Computed values

compound; system; method; result
aqueous [TiOCl4(H2O)]²⁻; octahedral, singlet; B3LYP-D4/C-PCM with 12 explicit outer waters; "⟨d(Ti–Cl)⟩ 2.443 angstrom; Ti–oxo bond length (avg.) 1.641 angstrom; mean Ti–O(aqua) distance 2.622 angstrom; number of solute–H···OH₂ hydrogen bonds to the outer waters 2; total number of HBs accepted from the outer solvating waters 7"
aqueous [TiOCl₂(OH)(H₂O)₂]⁻ ion; S = 0 state in an octahedral environment; B3LYP-D4/C-PCM with 12 explicit outer waters; "⟨d(Ti–Cl)⟩ 2.481 angstrom; Ti–oxo bond length (avg.) 1.657 angstrom; d_avg(Ti–OH) 1.873 angstrom; mean Ti–O(aqua) distance 2.373 angstrom; number of solute–H···OH₂ hydrogen bonds to the outer waters 5; total number of HBs accepted from the outer solvating waters 7"